Mg substituting for Al adjacent to an Al-site vacancy (MgAl–VAl) in AlN (charge 0, spin 1, about Cs symmetry, nucleus: N with 3 Al at 1.88 to 1.90 Å, 3.56 Å from the atom with the most spin, mean of 2 alike) was studied in HSE06 (remark: the ground state is unsure; may be spin-contaminated), where its net p-electron spin within the atom's projector augmented-wave sphere equals 0.523 electrons.
C substituting for O adjacent to Zn substituting for Al (CO–ZnAl) in alpha-Al₂O₃ (R3̄c, rhombohedral) (charge +2, spin 1/2, about C1 symmetry, nucleus: O with 4 Al at 1.84 to 1.97 Å, 2.62 Å from the atom with the most spin) was studied in HSE06, where its net p-electron spin within the atom's projector augmented-wave sphere equals 0.021 electrons.